DFT results

Task: estimate the HSE12s result for Ba4SnSi2Ge9 (Cm) (remark: doubtful: it includes the strain energy of another functional's geometry).
Answer: excess enthalpy over a mechanical mixture of Cm Ba₄Sn₃Ge₉ and Cm Ba₄Si₃Ge₉ 4.705 meV atom⁻¹